Simulation summary

formula  symmetry  case  method  remark  result
monoclinic hafnium oxide  -  interstitial iron (Feᵢ), charge +1, spin 3/2, about Ci symmetry, nucleus: Hf with 7 O at 2.08 to 2.26 Å and 1 Fe at 2.48 Å, 2.48 Å from the atom with the most spin, mean of 2 alike  HSE06  -  net spin on the atom (in its Voronoi cell) -0.049 electrons; net s spin on the atom (in its PAW sphere) -0.001 electrons; net p spin on the atom (in its PAW sphere) -0.002 electrons; net d spin on the atom (in its PAW sphere) -0.046 electrons
reaction dmap* → CH3N(CH3)CH2C(CH3)O* + H* on Cu(111)  -  dmap: 1-dimethylamino-2-propoxide  harmonic transition-state theory on RPBE//rev-vdW-DF2  -  log10 of the forward rate constant in s⁻¹ (200 °C) 3.7; log10 of the forward rate constant in s⁻¹ (300 °C) 5.4; log10 of the forward rate constant in s⁻¹ (400 °C) 6.7; log10 of the backward rate constant in s⁻¹ (300 °C, per site at unit coverages) 6.1
hexagonal beryllium  P6₃/mmc, #194  I3 (T2) fault on the (0001) plane  LDA on r2SCAN geometries  not checked against measurements  fault energy 458 mJ/m²
substitutional N at the O site in a-InGaZnO with In:Ga:Zn = 1:2:1  -  O site originally coordinated by two Ga (1.95, 1.98 Å), one Zn (2.03 Å) and one In (2.16 Å)  HSE06 (relaxed in HSE06)  a learned potential made the glass; not checked against measurements, and a related check on crystals missed; the RPA puts such levels lower in energy; one site in one model  transition level below conduction band (+1/-1) 1.00 eV
initially bare anatase TiO2(101), after replacing 5.2 O per nm² by S  -  reaction O(surface) + 1/2 S2(g) → S(surface) + 1/2 O2(g), 1.16 nm² surface cell  r2SCAN+rVV10  not checked against measurements  mean reaction energy (from zero up to this coverage) 1.89 eV
amorphous InGaZnO4 of low density (5.24 g/cm³)  -  O atom (bonded to 3 In and 1 Zn; 3.84 Å from the defect) at interstitial H (charge -1; as H on metal; nearest metals In at 1.8 Å, In at 2.9 Å, Zn at 3.3 Å, In at 3.4 Å and Zn at 3.5 Å)  r2SCAN  not checked against measurements; a learned potential made the glass; usually not the lowest form at this charge; without the cell's charged background, about 0.2 eV higher per unit of positive charge; with the core hole its sign may differ  initial-state O 1s binding-energy shift (relative to its element's mean in the defect-free film) 0.02 eV; initial-state O 1s binding-energy shift (relative to the same atom without the defect) -0.25 eV
c-silicon  -  substitutional tungsten dopant (W_{Si}), most stable configuration of each charge state  r2SCAN  -  relaxation volume (charge -1, Fermi level at the valence band top) 4.3 Å³; relaxation volume (charge -1, Fermi level at the conduction band bottom) 7.2 Å³; slope of the formation energy with tensile biaxial strain in the (001) plane (charge -1, Fermi level at the valence band top, minimum over orientations) -49 meV/%; slope of the formation energy with tensile biaxial strain in the (001) plane (charge -1, Fermi level at the valence band top, maximum over orientations) -2 meV/%; slope of the formation energy with tensile strain under uniaxial stress along [110] (charge -1, Fermi level at the valence band top, minimum over orientations) -23 meV/%; slope of the formation energy with tensile strain under uniaxial stress along [110] (charge -1, Fermi level at the valence band top, maximum over orientations) -1 meV/%
In-Ga-O in the amorphous phase (In:Ga at. ratio 3:1)  -  O atom (bonded to 4 In; 2.86 Å from the defect) at an O vacancy holding one H (charge -1; as H on metal; the missing O was bonded to 2 In and 2 Ga; nearest metals Ga at 2.0 Å, In at 2.2 Å, In at 2.4 Å, Ga at 2.5 Å and Ga at 3.3 Å)  r2SCAN  such values missed their lab check; a learned potential made the glass; it may ionize in a larger cell; metals trap two of the electrons, and in HSE06 such forms are almost never as stable as charge +1; includes a lasting rearrangement of the glass; the sign means little, as η is near 1  quadrupole coupling C_Q of ¹⁷O -0.94 MHz; field-gradient asymmetry η 0.95
reaction cyclo[CCCHCHCHCH]* → CCHCHCHCHC* on Ru/Si-terminated CsCl-type RuSi(110)  -  -  rev-vdW-DF2  this method missed its lab check  activation barrier from the adsorbed reactant 1.14 eV
In-Zn-O in the amorphous phase (In:Zn at. ratio 1:1)  -  Zn atom (bonded to 4 O; to 5 O without the defect; 2.38 Å from the defect) at interstitial H (charge +1; as a hydroxyl; nearest metals Zn at 2.4 Å, In at 2.5 Å, Zn at 2.6 Å, In at 2.7 Å and Zn at 2.7 Å)  r2SCAN  such values missed their lab check; a learned potential made the glass; includes a lasting rearrangement of the glass  quadrupole coupling C_Q of ⁶⁷Zn 12.0 MHz; field-gradient asymmetry η 0.29
In-Ga-Zn oxide (amorphous, 1:1:2 metal atomic ratio)  -  O atom (bonded to 1 In, 1 Ga and 2 Zn; 3.01 Å from the defect) at an O vacancy holding one H (charge -1; as H on metal; the missing O was bonded to 3 In and 1 Zn; nearest metals Zn at 1.9 Å, In at 2.2 Å, In at 2.6 Å, In at 3.1 Å and Zn at 3.7 Å)  HSE06 on r2SCAN geometries  such values missed their lab check; a learned potential made the glass; metals trap two of the electrons, and in HSE06 such forms are almost never as stable as charge +1; includes a lasting rearrangement of the glass  quadrupole coupling C_Q of ¹⁷O -2.15 MHz
Ti-doped polar orthorhombic ZrO₂ (Pca2₁) with Ti on 6.25% of cation sites  -  (111) epitaxial film, biaxial strain of 0%, alloy modelled by one Zr₃₀Ti₂O₆₄ SQS, spatially uniform switching where the spacer layers turn polar and the polar layers turn into spacers  PBEsol  the same calculation in r2SCAN+rVV10 missed its lab check; real films switch at far lower fields  intrinsic coercive field from the path's steepest slope (forward) 10.0 MV/cm; intrinsic coercive field from the path's steepest slope (backward) 9.7 MV/cm